compound, space group, theory, remark, shear modulus (Hill average) [GPa], Young's modulus (Hill average) [GPa], elastic constant C11 [GPa], elastic constant C12 [GPa], elastic constant C13 [GPa], elastic constant C33 [GPa]
Cs₂AgSbI₆, "P4/mmm, no. 123", DFT (PBE), doubtful, 6.38, 16.53, 33.48, 12.38, 7.02, 14.57